Simulation summary

We ran r2SCAN+rVV10 on SrCdI4 (space group C2/m) and found that its mean atomic volume is 40.6 Å³/atom. When Mn2FeTiO6 (space group P1) is calculated with r2SCAN+U, the mean atomic volume is 10.6 Å³/atom. We ran r2SCAN meta-GGA on LiPr2RuO6 (space group P21/c) (remark: 4f moments left out) and found that its maximum magnetic moment on an individual atom is 1.56 Bohr magnetons, its magnetization is 0.00 T and its energy advantage of parallel spin alignment over the best alternative arrangement is -17 meV per magnetic atom. When Zn3Ir4Te9 (space group R3) is calculated with r2SCAN meta-GGA, the mean atomic volume is 24.8 Å³/atom. When LiYB4 (space group Cmmm) is calculated with r2SCAN meta-GGA, the net magnetic moment μ is 0.00 μB/atom. When CoO(OH) (space group Pmn21) is calculated with r2SCAN meta-GGA, the formation energy with respect to competing phases is 14 meV atom⁻¹. When CuGaSi2P4 (space group I-42m) is calculated with r2SCAN+rVV10, the D_calc is 3.57 g/cm³, the formation energy with respect to competing phases is 12 meV atom⁻¹ and the atomization energy per atom is 4.19 eV/atom. When LiTlHgTe2 (space group I-4m2) is calculated with r2SCAN meta-GGA, the calculated band gap E_g is 0.97 eV. When Rb2CaMgI6 (space group Fm-3m) is calculated with DD-RSH-CAM with spin-orbit coupling, the calculated band gap E_g is 4.76 eV. When defect chalcopyrite CdGa2S4 (space group I-4) is calculated with HSEsol, the calculated band gap E_g is 3.30 eV. Experimentally, it has a band gap of 3.44 eV (defect chalcopyrite, 298 K). We ran HSE06 hybrid DFT on CuF2 (space group Pna21) and found that its calculated minimum direct energy gap is 4.51 eV. When BaZn(O2)2 (space group I-42d) is calculated with r2SCAN meta-GGA, the ΔE_f is -1.34 eV/atom. We ran GGA-PBE on CaSeO3 (space group P213) and found that its mean atomic volume is 15.2 Å³/atom. When TlFeO2 (space group R3) is calculated with r2SCAN meta-GGA, the mean atomic volume is 18.0 Å³/atom. When SrLaNiO4 (space group I4mm) is calculated with r2SCAN+U, the ΔE_f is -2.67 eV/atom. We ran r2SCAN+U on KAgTiF7 (space group P21) and found that its D_calc is 3.63 g/cm³ and its formation energy with respect to competing phases is 19 meV atom⁻¹. We ran r2SCAN+rVV10 on ThSeS (space group P21/m) and found that its elastic shear modulus is 45 GPa and its Young's modulus is 118 GPa. We ran r2SCAN meta-GGA on Na2HgPdF6 (space group P21/c) and found that its ΔE_f is -2.08 eV/atom. When Ba3La4Bi6 (space group R3) is calculated with GGA-PBE, the ΔE_f is -0.89 eV/atom. We ran GGA-PBE on Ge (space group P43212) and found that its net magnetic moment μ is 0.00 μB/atom. When BaBiO2Br (space group I41/amd) is calculated with r2SCAN+rVV10, the ΔE_f is -2.15 eV/atom. When RbMn2AsS (space group I4mm) is calculated with HSE06 hybrid DFT, the calculated minimum direct energy gap is 2.05 eV and the D_calc is 3.95 g/cm³. When NaVO3 (space group C2/c) is calculated with r2SCAN meta-GGA, the D_calc is 3.47 g/cm³ and the atomization energy per atom is 5.20 eV/atom. As measured, NaVO3 (β, metamunirite, Pnma) has a density of 2.92 g/cm³ (calculated from unit cell, X-ray). We ran GGA-PBE on LuMgO(BO3) (space group C2/m) and found that its calculated band gap E_g is 3.73 eV. When Tb2Se2S (space group Immm) is calculated with HSE06 hybrid DFT (remark: 4f levels left out), the calculated band gap E_g is 1.72 eV. We ran r2SCAN meta-GGA on W2CoB2 (space group Immm) and found that its net magnetic moment μ is 0.00 μB/atom. When HfMn (space group Pm-3m) is calculated with r2SCAN meta-GGA, the maximum magnetic moment on an individual atom is 3.29 Bohr magnetons, the magnetization is 0.78 T, the magnitude of the spin polarisation of the Fermi-level density of states is 59 % and the energy advantage of parallel spin alignment over the best alternative arrangement is 4 meV per magnetic atom. We ran GGA-PBE on Bi2O3 (space group R-3m) and found that its ΔE_f is -0.97 eV/atom. As measured, Bi2O3 (P21/c) has a formation enthalpy of -573.9 kJ/mol. When Ba2MnReO6 (space group R-3m) is calculated with r2SCAN meta-GGA, the D_calc is 7.33 g/cm³, the formation energy with respect to competing phases is 32 meV atom⁻¹, the atomization energy per atom is 5.67 eV/atom and the density of states at the Fermi energy is 0.28 per eV per atom. We ran r2SCAN+rVV10 on AgUCl4 (space group P3) and found that its maximum magnetic moment on an individual atom is 2.74 Bohr magnetons, its magnetization is 0.09 T and its energy advantage of parallel spin alignment over the best alternative arrangement is -3 meV per magnetic atom. We ran r2SCAN+U+rVV10 on MoPoCl2 (space group C2/m) and found that its D_calc is 5.73 g/cm³ and its formation energy with respect to competing phases is 35 meV atom⁻¹. When BaSbBr (space group Pnma) is calculated with r2SCAN+rVV10, the mean atomic volume is 33.8 Å³/atom.